Calculated properties

We ran DFT (PBEsol) on the band of the antisymmetric deformation of CH3 bonded to C (2 modes per cell) at the reacting site after the step O-H* + Hf(MeCp)2Me(OMe) → O-Hf(MeCp)Me(OMe)* + MeCpH on α-cristobalite SiO₂(101) with a single-silanol density of 4.9 nm⁻² (1.6 nm² supercell) (remark: not checked against measurements; the product may have lower forms; rough, from few k-points) and found that its infrared intensity (per cell, summed over both in-plane directions) is 17 km/mol.